First-principles data

Compound	Symmetry	Theory	Remark	Mixing enthalpy with respect to I4/mmm K2MgCl2I2 and I4/mmm K2MgBr2I2 [meV atom⁻¹]
K2MgBrClI2	Immm	LDA	doubtful: the cell and its end members may not have kept one structure	1.056